Computed values

NiSi2 (Fm-3m), Cu impurity, Δμi ≤ 0 and vacancy E_f ≥ 0 as the only bounds on the rich limits, no limits from other compounds by r²SCAN (remark: not checked against measurements) → Q_int (equilibrium, Ni-rich, from the most stable site) 4.64 eV, Q_int (equilibrium, Si-rich, from the most stable site) 4.47 eV
RuSi (Pm-3m), Li impurity, Δμi ≤ 0 and vacancy E_f ≥ 0 as the only bounds on the rich limits, no limits from other compounds by r²SCAN (remark: not checked against measurements) → Q_int (equilibrium, Ru-rich, from the most stable site) 6.79 eV, Q_int (equilibrium, Si-rich, from the most stable site) 6.52 eV
HfB2 (P6/mmm), W impurity, Δμi ≤ 0 and vacancy E_f ≥ 0 as the only bounds on the rich limits, no limits from other compounds by r²SCAN (remark: not checked against measurements; may not be converged with the cell's size; this route is in doubt) → Q_int (equilibrium, Hf-rich, from the most stable site) 13.22 eV, Q_int (equilibrium, B-rich, from the most stable site) 16.43 eV